Simulation summary

| Formula | Space group | System | Method | Remark | Result |
|---|---|---|---|---|---|
| Fe-Pt-Ni compound Fe6PtNi | P4/mmm, tetragonal | - | WC | - | electronic DOS in a window of about ±0.2 eV centered on the Fermi energy 1.023 states/eV per atom; spin polarisation of the electronic states near the Fermi level -50.29 %; largest local spin magnetic moment μ_spin 2.703 μB |
| Pd6GeSi2 | P-6, hexagonal | -3% biaxial strain in the (0001) plane | PBE | doubtful: the k-mesh, or the interpolation on it, may be too coarse | electronic DOS in a window of about ±0.2 eV centered on the Fermi energy 0.239 states/eV per atom |
| PbZnSeTe | Fmmm | at 6 GPa | r2SCAN | - | electronic DOS in a window of about ±0.2 eV centered on the Fermi energy 0.395 states/eV per atom |
| YC6 (yttrium carbide) | Pm-3m, cubic | on the lattice of YB6 | r2SCAN | - | electronic DOS in a window of about ±0.2 eV centered on the Fermi energy 0.299 states/eV per atom |
| Pd-Ag-Co-Sn compound PdAg3Co2Sn2 | Pm, monoclinic | - | PBE | - | electronic DOS in a window of about ±0.2 eV centered on the Fermi energy 0.740 states/eV per atom; spin polarisation of the electronic states near the Fermi level -48.90 %; largest local spin magnetic moment μ_spin 1.559 μB |
| Co-Au-Ag compound CoAu2Ag | C2/m, monoclinic | +0.8% uniaxial strain along [100] | revPBE | - | electronic DOS in a window of about ±0.2 eV centered on the Fermi energy 0.930 states/eV per atom; mean Fermi velocity ⟨vF⟩ 2.924 10⁵ m/s; spin polarisation of the electronic states near the Fermi level -70.20 %; largest local spin magnetic moment μ_spin 1.806 μB |
| ordered AuCl0.5Br0.5 | Amm2, orthorhombic | - | LDA | - | electronic DOS in a window of about ±0.2 eV centered on the Fermi energy 0.211 states/eV per atom; mean Fermi velocity ⟨vF⟩ 3.682 10⁵ m/s |
| Ta2Nb3N5 | C2/m | at 8 GPa | LDA | - | electronic DOS in a window of about ±0.2 eV centered on the Fermi energy 0.388 states/eV per atom |
| Pd2Ni2SiGe3 | Pm | +1.5% biaxial strain in the (001) plane | PBEsol | - | electronic DOS in a window of about ±0.2 eV centered on the Fermi energy 0.288 states/eV per atom; strain-induced change in total energy 4.054 meV/atom; avg. in-plane stress (+ = tension) 2.954 GPa |
| PbSiCSn | R3m | - | LDA | - | electronic DOS in a window of about ±0.2 eV centered on the Fermi energy 0.313 states/eV per atom; mean Fermi velocity ⟨vF⟩ 9.132 10⁵ m/s |
| γ-CuTi | P4/nmm, tetragonal | at 6 GPa | LDA | - | electronic DOS in a window of about ±0.2 eV centered on the Fermi energy 0.556 states/eV per atom; mean Fermi velocity ⟨vF⟩ 4.040 10⁵ m/s |
| Ni-Au-Sn compound NiAuSn8 | C222, orthorhombic | +2% biaxial strain in the (001) plane | PBE | - | electronic DOS in a window of about ±0.2 eV centered on the Fermi energy 0.485 states/eV per atom; avg. in-plane stress (+ = tension) 1.661 GPa |
| Ta2O4Se | C2/m, monoclinic | at 6 GPa | PBEsol | - | electronic DOS in a window of about ±0.2 eV centered on the Fermi energy 0.214 states/eV per atom |
| Ti6SnSb (titanium tin antimonide) | P-6m2, hexagonal | at 7.5 GPa | revTPSS | - | electronic DOS in a window of about ±0.2 eV centered on the Fermi energy 1.143 states/eV per atom |
| Co-Rh-Pd-Sn compound CoRhPdSn | F-43m, cubic | at 15 GPa | LAK | - | electronic DOS in a window of about ±0.2 eV centered on the Fermi energy 0.547 states/eV per atom; mean Fermi velocity ⟨vF⟩ 5.052 10⁵ m/s; spin polarisation of the electronic states near the Fermi level -21.56 %; largest local spin magnetic moment μ_spin 2.080 μB |
| IrPtNiAl3 | P4mm | - | PBEsol | doubtful: the average over energy may be far from the value at the Fermi level itself, and can even change the other way | electronic DOS in a window of about ±0.2 eV centered on the Fermi energy 0.314 states/eV per atom |
| W-Al compound WAl | P-6m2, hexagonal | - | rSCAN | - | electronic DOS in a window of about ±0.2 eV centered on the Fermi energy 0.561 states/eV per atom; mean Fermi velocity ⟨vF⟩ 6.641 10⁵ m/s |
| Mo-Ni-Rh compound Mo6NiRh | Pm-3, cubic | -1% biaxial strain in the (110) plane | PBE | - | electronic DOS in a window of about ±0.2 eV centered on the Fermi energy 1.226 states/eV per atom; strain-induced change in total energy 3.774 meV/atom; avg. in-plane stress (+ = tension) -3.886 GPa |
| NbBPb2 | R3m, rhombohedral | - | PBEsol | - | electronic DOS in a window of about ±0.2 eV centered on the Fermi energy 0.514 states/eV per atom; mean Fermi velocity ⟨vF⟩ 4.776 10⁵ m/s |
| Sr2TiFeO6 (strontium titanium iron oxide) | P4/mmm, tetragonal | - | r2SCAN+rVV10 | - | electronic DOS in a window of about ±0.2 eV centered on the Fermi energy 0.088 states/eV per atom; spin polarisation of the electronic states near the Fermi level 44.02 %; largest local spin magnetic moment μ_spin 3.084 μB |
| TaHfSi | P3212 | - | PBEsol | - | electronic DOS in a window of about ±0.2 eV centered on the Fermi energy 0.689 states/eV per atom |
| PbGe5C2 | P3m1, trigonal | at 8 GPa | PBEsol | doubtful: the k-mesh, or the interpolation on it, may be too coarse | electronic DOS in a window of about ±0.2 eV centered on the Fermi energy 0.226 states/eV per atom |
| MoAl | Cmmm | on the lattice of TaAl | r2SCAN | - | electronic DOS in a window of about ±0.2 eV centered on the Fermi energy 0.801 states/eV per atom; mean Fermi velocity ⟨vF⟩ 5.660 10⁵ m/s |
| BaNi2P2 (barium nickel phosphide) | I4/mmm, tetragonal | -2% biaxial strain in the (001) plane | PBEsol | - | electronic DOS in a window of about ±0.2 eV centered on the Fermi energy 0.742 states/eV per atom; strain-induced change in total energy 4.625 meV/atom; avg. in-plane stress (+ = tension) -1.938 GPa |
| YNi2Si2 | I4/mmm | -0.8% uniaxial strain along [100] | PBEsol | - | electronic DOS in a window of about ±0.2 eV centered on the Fermi energy 0.621 states/eV per atom; strain-induced change in total energy 0.696 meV/atom; uniaxial stress σ (positive in tension) -1.594 GPa |
| AgC12 (silver carbide) | - | isolated sheet | PBEsol | - | electronic DOS in a window of about ±0.2 eV centered on the Fermi energy 0.079 states/eV per atom |
| TiTaNbSi3 (titanium tantalum niobium silicide) | I4mm, tetragonal | - | r2SCAN | - | electronic DOS in a window of about ±0.2 eV centered on the Fermi energy 0.587 states/eV per atom |
| Co-Pt-Cu compound CoPtCu2 | P4mm, tetragonal | - | RPBE | - | electronic DOS in a window of about ±0.2 eV centered on the Fermi energy 0.641 states/eV per atom; mean Fermi velocity ⟨vF⟩ 3.683 10⁵ m/s; spin polarisation of the electronic states near the Fermi level -40.82 %; largest local spin magnetic moment μ_spin 1.711 μB |
| ordered NiSi0.25Ge0.75 | Pm, monoclinic | +1% biaxial strain in the (010) plane | PBEsol | - | electronic DOS in a window of about ±0.2 eV centered on the Fermi energy 0.333 states/eV per atom |
| ordered TiSi0.5Ge0.5 | Pmmm, orthorhombic | - | LDA | - | electronic DOS in a window of about ±0.2 eV centered on the Fermi energy 0.564 states/eV per atom |
| Cd2SSe | R-3m | - | RPBE | doubtful | electronic DOS in a window of about ±0.2 eV centered on the Fermi energy 0.069 states/eV per atom |
| PbSi3C2Ge2 | P3m1, trigonal | on the lattice of SnSi3C2Ge2 | SCAN | - | electronic DOS in a window of about ±0.2 eV centered on the Fermi energy 0.204 states/eV per atom |